{"formula": "RuAl", "sg": "Pm-3m", "case": "adsorbed atomic H on the (110) surface, unreconstructed, with the step along [1-11], on the vicinal (5 4 -1) surface with terraces 10.9 Å wide, one H per 10.3 Å of step, with H at the step, bonded to 1 Ru of the step's edge", "xc": "DFT (PBEsol)", "height above the unrelaxed step edge (the lower of its 2 distinct values) [Å]": 1.01, "height above the unrelaxed step edge (the higher of its 2 distinct values) [Å]": 1.04, "offset from the unrelaxed step edge towards the lower terrace (the lower of its 2 distinct values) [Å]": 0.48, "offset from the unrelaxed step edge towards the lower terrace (the higher of its 2 distinct values) [Å]": 0.50, "shortest H-Ru distance (the lower of its 2 distinct values) [Å]": 1.70, "shortest H-Ru distance (the higher of its 2 distinct values) [Å]": 1.71}